DFT results

At the GGA-PBEsol level, the band of the antisymmetric Si-C stretch of CH3 bonded to Si (mixed with the skeletal bend at Si bonded to two C, Cl and O; one mode per cell) at the reacting site after the step O-H* + SiMe3Cl → O-SiMe2Cl* + CH4 on amorphous SiO₂ with a surface OH density of 4.1 nm⁻² (lateral cell size 1.5 nm²) (remark: such values missed their lab check in r2SCAN+rVV10; one small patch, and a learned potential made the glass; the product may have lower forms) shows a ν̃_harm of 798 cm^-1.

According to PBEsol at r²SCAN's lattice, Ta on Hf's site next to interstitial H in HfO2 in Pca21 (charge 0, C1 symmetry, local vibrational mode: the 2nd highest of 3) has a ν_harm of 1245 cm^-1.

According to rev-vdW-DF2, the band of the symmetric C-H stretch of CH3 bonded to N (one mode per cell) at the reacting site after the step SiMe3(NMe2) → SiMe3* + NMe2* on bare β-Si3N4(0001) (1.5 nm² cell) (remark: such values missed their lab check in r2SCAN+rVV10; the product may have lower forms) has a ν̃_harm of 2894 cm^-1.

At the r²SCAN level, P on Ge's site next to S on Ge's site in diamond-cubic Ge in Fd-3m (at the measured lattice, charge +1, C3v symmetry, local vibrational mode: the 2nd highest of 2, 2-fold degenerate) shows a ν_harm of 311 cm^-1, a harmonic vibrational frequency (64-site supercell, single k-point) of 307 cm^-1 and an ω_harm (³²S → ³⁴S at the defect S atom) of 306 cm^-1.